{"formula": "L21 FeCo₂Ge", "case": "ε_biax = -1% in the (001) plane", "xc": "PBEsol", "magnetization M [Bohr magnetons per atom]": 1.33, "measured": "unstrained FeCo2Ge (L2_1, Fm-3m): saturation moment per atom = 1.43 μB"}
{"formula": "MgV₃N", "sg": "#221", "xc": "LDA", "average DOS within approximately ±0.2 eV of the Fermi level [states/eV per atom]": 1.522, "maximum local spin moment [μB]": 0.000}
{"formula": "rubidium hexachlorostannate (Rb₂SnCl₆)", "sg": "#225", "case": "lattice parameters set to K₂SnCl₆ values", "xc": "PBEsol", "remark": "doubtful", "hole effective mass mh* harmonically averaged over directions [m_e]": 1.304}
{"formula": "Sn₃PtS₂Se₆", "sg": "#10", "xc": "r²SCAN+D3(BJ)", "hole effective mass mh* harmonically averaged over directions [m_e]": 0.495}
{"formula": "Cs₂InBiI₆", "sg": "#225", "case": "ε_biax = +3% in the (111) plane, all other strains zero", "xc": "TPSSh", "calculated minimum direct band gap [eV]": 1.369}
{"formula": "Cu₂NbVO₆", "sg": "#146", "case": "-4.5% [0001] uniaxial strain", "xc": "r2SCAN", "calculated VBM–CBM gap [eV]": 0.75}
{"formula": "NiAgSn₂", "sg": "#11", "xc": "PBEsol", "average DOS within approximately ±0.2 eV of the Fermi level [states/eV per atom]": 0.376}
{"formula": "YPdHg", "sg": "P-62m", "xc": "TM", "average DOS within approximately ±0.2 eV of the Fermi level [states/eV per atom]": 0.706}
{"formula": "ordered Mg₀.₂₅Hg₀.₇₅Se₀.₇₅Te₀.₂₅", "sg": "#25", "xc": "HSE06", "calculated VBM–CBM gap [eV]": 0.00}
{"formula": "Zr₅Ru₄In", "sg": "#123", "xc": "PBEsol", "V/N [A^3/atom]": 17.8}
{"formula": "Ca3In2O6", "sg": "I4/mmm", "xc": "r2SCAN", "CBM effective mass [m_e]": 0.34}
{"formula": "KSbI₄", "sg": "#12", "xc": "r²SCAN+D3(BJ)", "V/N [A^3/atom]": 42.9}
{"formula": "KRuO₃", "sg": "#148", "case": "ε_biax = +4.5% in the (0001) plane", "xc": "PBEsol", "calculated VBM–CBM gap [eV]": 0.00}
{"formula": "Pb₂MnZnO₂SeS", "sg": "#156", "xc": "MACE-MPA-0 (machine-learned potential)", "V/N [A^3/atom]": 21.5}
{"formula": "hemusite (Cu₆SnMoS₈)", "case": "shear strain of +1.8% between the [110] and [001] directions", "xc": "MACE-MPA-0 (machine-learned potential)", "ΔE vs. the undeformed cell [meV atom⁻¹]": 0.548, "shear stress component [GPa]": 0.486}
{"formula": "LuCu₆N₈", "sg": "#225", "xc": "r2SCAN", "bulk modulus B0 [GPa]": 152}